Within GGA-PBEsol, RhAg (P3̄m1, #164) (on the lattice of RhPd) is found to have a phonon-limited resistivity at 300 K of 9 μΩ cm. BeZnB (F-43m) was studied in GGA-PBEsol, where its phonon-limited resistivity at 300 K equals 6 μΩ cm. ZrTiZnIn (P4mm, #99) was studied in r²SCAN, where its phonon-limited resistivity at 300 K equals 51 μΩ cm. Within r²SCAN, Au₂In₂SnSb (R3m, #160) is found to have a phonon-limited resistivity at 300 K of 20 μΩ cm. AlLaPt (P4/nmm) was studied in GGA-PBEsol, where its phonon-limited resistivity at 300 K equals 50 μΩ cm. CaRhNi (Imma, #74) was studied in r²SCAN, where its phonon-limited resistivity at 300 K equals 18 μΩ cm. Hf₂RuRh (Fm3̄m, #225) (on the lattice of Ti2RuRh) was studied in GGA-PBEsol, where its phonon-limited resistivity at 300 K equals 14 μΩ cm. Within GGA-PBEsol, TaInS2 (P-6m2) (+1.2% uniaxial strain along [0001]) is found to have a phonon-limited resistivity at 300 K of 37 μΩ cm. Mo₄CoSi (I422, #97) was studied in r²SCAN, where its phonon-limited resistivity at 300 K equals 94 μΩ cm. WRh₃ (P6₃/mmc, #194) was studied in GGA-PBEsol, where its phonon-limited resistivity at 300 K equals 19 μΩ cm. Ca₂Ir₂GaSi (P4mm, #99) was studied in GGA-PBEsol, where its phonon-limited resistivity at 300 K equals 31 μΩ cm. Co₂TaSi₂ (I4/mmm, #139) was studied in r²SCAN, where its phonon-limited resistivity at 300 K equals 13 μΩ cm. Sr2IrPtN2 (Pmmm) was studied in r²SCAN, where its phonon-limited resistivity at 300 K equals 4 μΩ cm. Within GGA-PBEsol, ordered Hf₀.₂₅Zr₀.₂₅Ti₀.₅N (Pmm2, #25) is found to have a phonon-limited resistivity at 300 K of 17 μΩ cm. Within r²SCAN, V₃Mo₃Sn₂ (R32, #155) (on the lattice of V3Mo3Ge2) is found to have a phonon-limited resistivity at 300 K of 36 μΩ cm. Within r²SCAN, Sc₃S₂ (R3̄m, #166) (+2.4% uniaxial strain along [0001]) is found to have a phonon-limited resistivity at 300 K of 87 μΩ cm. Within GGA-PBEsol, W₂Ru₃Al₃ (P6̄m2, #187) (on the lattice of W2Ru3Ir3) is found to have a phonon-limited resistivity at 300 K of 36 μΩ cm. CaYRh₂ (P4/mmm, #123) was studied in r²SCAN, where its phonon-limited resistivity at 300 K equals 4 μΩ cm. Ta2TiCN2 (Ama2) was studied in GGA-PBEsol, where its phonon-limited resistivity at 300 K equals 94 μΩ cm. Sc₃Pd₂Ni (P4/mmm, #123) was studied in GGA-PBEsol, where its phonon-limited resistivity at 300 K equals 11 μΩ cm. AgSb (P2₁/m, #11) was studied in GGA-PBEsol, where its phonon-limited resistivity at 300 K equals 20 μΩ cm. Within GGA-PBEsol, ScZrP₂ (P4/mmm, #123) is found to have a phonon-limited resistivity at 300 K of 17 μΩ cm. Within GGA-PBEsol, Zr₂NbMo₅ (C2/m, #12) is found to have a phonon-limited resistivity at 300 K of 10 μΩ cm. CuAl₇ (Pmmm, #47) (on the lattice of AgAl7) was studied in r²SCAN, where its phonon-limited resistivity at 300 K equals 5 μΩ cm. TiIrCo₂ (P4/mmm, #123) was studied in r²SCAN, where its phonon-limited resistivity at 300 K equals 16 μΩ cm. Within GGA-PBEsol, TaPdAl (I4mm, #107) is found to have a phonon-limited resistivity at 300 K of 15 μΩ cm. ZrTaAg (P4/nmm) was studied in r²SCAN, where its phonon-limited resistivity at 300 K equals 31 μΩ cm. Within r²SCAN, BaTaO₃ (Pm3̄m, #221) is found to have a phonon-limited resistivity at 300 K of 10 μΩ cm. Within r²SCAN, Pt5Zn3 (R-3m) is found to have a phonon-limited resistivity at 300 K of 11 μΩ cm. Y₂RuSi (Amm2, #38) was studied in GGA-PBEsol, where its phonon-limited resistivity at 300 K equals 52 μΩ cm. LaCuGa₂Al₄ (P4/mmm, #123) (on the lattice of LaAuGa2Al4) was studied in GGA-PBEsol, where its phonon-limited resistivity at 300 K equals 24 μΩ cm. Within r²SCAN, MoCu₂Al (P4mm, #99) is found to have a phonon-limited resistivity at 300 K of 15 μΩ cm.